Within PET-OMat-S (machine-learned potential), MgZn3Si2S8 [R-3m, #166] is found to have a formation enthalpy of -0.6 eV atom⁻¹. Within BLYP, K3Ta2BiO9 [P-3m1] (remark: doubtful: it includes the strain energy of another functional's geometry) is found to have a formation enthalpy of -2.2 eV atom⁻¹. Within r2SCAN, InB3N4 [P-43m] is found to have a formation enthalpy of -0.3 eV atom⁻¹. Mg2Cd2HgTe5 [R3m, #160] was studied in HSE06, where its formation enthalpy equals -0.7 eV atom⁻¹.